r2SCAN+rVV10 predicts that the reaction Ge2H6(g) → GeH3* + GeH3* (dissociative adsorption; the two halves go to facing atoms of two dimer rows) at whichever two nearby dimer atoms give the lowest path (bare Si and bare Si) on clean strained Si(001)-(2×1), ε<sub>∥</sub> = −3.0% (slab model with a 2.22 nm² lateral cell) (remark: not checked against measurements; a state with two lone dangling bonds may have a lower, spin-polarized form) has an overall reaction energy, from the separated reactants to the product of -2.05 eV.
r2SCAN with HSE06 band edges predicts that a substitutional barium impurity at the silicon site in β-SiC has a highest stable charge state of 2 e and a minimum stable charge q<sub>min</sub> of -1 e.
LAK + Landauer transport gives the asymmetric 80° grain boundary (5 1 2)/(1 -1 -10) in Os2Al3-type Ru2Al3 (remark: the same calculation in r2SCAN missed its lab check on pure metals' clean boundaries; a form of nearly equal energy has another resistance) an area-normalized resistance of 3.55 fΩ m², an electron reflection coefficient R (mean), (5 1 2) side incidence of 64.9 %, an electron reflection coefficient R (mean), (1 -1 -10) side incidence of 56.0 % and an area-normalised Landauer conductance, G/A of 0.1705 ×10¹⁵ S/m².
r2SCAN with HSE06 band edges gives interstitial Ta in InAl7N8 (Cm) (an ordered alloy) (remark: a lower state may be missing; an unsure finite-size correction; such peaks were too low in GaN) a peak photon energy emitted if hole capture by the +2 charge state is radiative of 2.01 eV.
ωB97M-V//r2SCAN+rVV10 predicts that Hf(MeCp)2Me(OMe) adsorbed on Si0.5Ge0.5(100)-(2×1), with one H on each dimer atom (associative (non-dissociative) adsorption at 0.41 nm⁻²) (remark: not checked against measurements; one random arrangement of the alloy) has an adsorption energy, defined as E(adsorbate/surface) − E(surface) − E(free adsorbate) of -0.82 eV.
r2SCAN-D4/SMD//B3LYP-D4 gives Si-H bond cleavage in Si(GeH<sub>3</sub>)(SiH<sub>3</sub>)(OH)-H (SiGe cluster model) by aqueous OH⁻ (3 additional explicit water molecules, 1 M etchant, associative mechanism) (remark: this method missed its lab check) a Gibbs free energy of activation ΔG‡ at 25 °C for the greatest climb from the reactants or any previously reached minimum of 50.3 kJ mol⁻¹ and a log₁₀(k<sub>TST</sub>/s⁻¹) per bond (25 °C, [etchant] = 1 M) of 4.0.
HSE06 hybrid DFT gives a substitutional aluminum impurity at the hafnium site in monoclinic HfO<sub>2</sub> (charge +1, spin 1, about C1 symmetry, nucleus: O with 3 Hf at 2.14 to 2.20 Å, 2.6 Å from the atom with the most spin) (remark: a lower, rearranged state exists) an atomic p spin population ρ<sub>p</sub> (PAW sphere) of 0.633 electrons.
scalar-relativistic r2SCAN predicts that the Cu–La pair (neutral atoms, isolated) (lowest electronic state found, positive when La carries the partial positive charge) has a dipole moment function μ(R) at R = 2.2 Å of 3.51 D.
r2SCAN ΔSCF on HSE06 geometries predicts that an O atom (bonded to 3 Al at 1.75 to 2.02 Å; 2.8 Å from the defect's centre; 3.1 Å into the amorphous Al2O3 from the interface) at an O vacancy (charge 0; 2.0 Å into the amorphous Al2O3 from the interface) in a stack of amorphous Al2O3 on amorphous InGaZnO4 (remark: atoms' shifts narrowly missed their lab check; one small model of the interface; includes a wider rearrangement of the stack; not converged with the cell's size) has a defect-induced shift in the O 1s binding energy of the same atom of 0.19 eV.
DD-RSH-CAM predicts that the phosphorus interstitial in GeAsSe (Pnna) (remark: the guest may have taken a host atom's site) has a shortest P–As separation, defect charge +3 of 2.37 Å and a shortest P–As separation, defect charge +2 of 2.35 Å.
HSE06 + Boltzmann transport with a constant mean free path predicts that Ru<sub>2</sub>BaP<sub>2</sub> (I4/mmm) (structure optimized with r2SCAN) (remark: not checked against measurements) has a transverse ordinary magnetoresistance Δρ/ρ<sub>0</sub> (three-axis mean, B × mean free path = 100 T·nm) of 0.39 %, a transverse ordinary magnetoresistance Δρ/ρ<sub>0</sub> (three-axis mean, B × mean free path = 1000 T·nm) of 20 %, an orbital magnetoresistance with field parallel to current (average of three axes, B times mean free path = 100 T nm) of 0.12 % and an orbital magnetoresistance with field parallel to current (average of three axes, B times mean free path = 1000 T nm) of 4.0 %.
CCSD(T)//ωB97X-D3(BJ) gives the gas-phase dissociative electron attachment e⁻ + PtH → Pt + H⁻ (remark: not checked against measurements; a ground state's spin is unsure) an E<sub>th</sub> (thermochemical, 0 K) of 2.76 eV.